DFT results

Compound	Space group	Method	Result	lab value
CaHf(BO3)2	R-3	r²SCAN	distance to the convex hull 0.0 meV/atom; cohesive energy per atom 6.98 eV/atom; ρ 4.97 g/cc; SOC-corrected formation energy -3.196 eV/atom	-
Ca3AlN3	P21/c	r²SCAN	distance to the convex hull 0.0 meV/atom; cohesive energy per atom 4.67 eV/atom; ρ 3.09 g/cc	density 2.993 g/cm³ (monoclinic, single crystal, calculated from X-ray cell)
KLuS2	R-3m	r²SCAN	distance to the convex hull 0.0 meV/atom; cohesive energy per atom 4.91 eV/atom; ρ 4.68 g/cc	-
LuFe2O4 (lutetium iron oxide)	Pm	r2SCAN+U	distance to the convex hull 27 meV/atom; ρ 7.46 g/cc	-
orthorhombic perovskite sodium magnesium trifluoride	-	r²SCAN	distance to the convex hull 0.0 meV/atom; cohesive energy per atom 4.60 eV/atom; ρ 3.12 g/cc	density 3.03 g/cm³ (neighborite)
Sr4As2O	I4/mmm	r2SCAN+rVV10	distance to the convex hull 0.0 meV/atom; cohesive energy per atom 4.27 eV/atom; ρ 4.52 g/cc	-
CaZn7O8 (calcium zinc oxide)	P3m1	r²SCAN	distance to the convex hull 39 meV/atom; cohesive energy per atom 3.99 eV/atom; ρ 5.24 g/cc	-
YCoW2O8 (yttrium cobalt tungsten oxide)	P2	r2SCAN+U	distance to the convex hull 38 meV/atom; ρ 7.48 g/cc	-
Sr2TaMoO6 (strontium tantalum molybdenum oxide)	I4/m	r2SCAN+U	distance to the convex hull 0.0 meV/atom; ρ 6.93 g/cc; SOC-corrected formation energy -3.095 eV/atom	-
Ba4YCuW2O12	P4/mmm	r²SCAN	distance to the convex hull 39 meV/atom; cohesive energy per atom 6.17 eV/atom; ρ 7.25 g/cc; SOC-corrected formation energy -2.855 eV/atom	-
CuAl2Cr3Se8 (copper aluminum chromium selenide)	R3m	r²SCAN	distance to the convex hull 7 meV/atom; cohesive energy per atom 3.84 eV/atom; ρ 5.20 g/cc	-
YAl3O6 (yttrium aluminum oxide)	C2/c	r²SCAN	distance to the convex hull 42 meV/atom; cohesive energy per atom 6.64 eV/atom; ρ 4.14 g/cc	-
AgGaCr4S8	F-43m	r²SCAN	distance to the convex hull 0.0 meV/atom; cohesive energy per atom 4.05 eV/atom; ρ 4.14 g/cc	-
Ca2CuO2Br2	I4/mmm	r2SCAN+rVV10	distance to the convex hull 0.0 meV/atom; cohesive energy per atom 4.66 eV/atom; ρ 4.38 g/cc	-
Sr3Mo2N6 (strontium molybdenum nitride)	Imm2	r²SCAN	distance to the convex hull 0.0 meV/atom; cohesive energy per atom 5.10 eV/atom; ρ 5.09 g/cc	-
TiVO4	Pmn21	r2SCAN+U	distance to the convex hull 28 meV/atom; ρ 3.99 g/cc	-